DFT results

Cs2Pt3S2Se2 in Fmm2, (001) in-plane biaxial strain of +2% by HSE06@PBE => calculated energy band gap 2.46 eV
MgZnO2 in P3m1, P3m1 ordering, 25% unlike pairs by PBE => total energy with respect to the P3m1 configuration with 38% unlike-atom pairs 1.734 meV/atom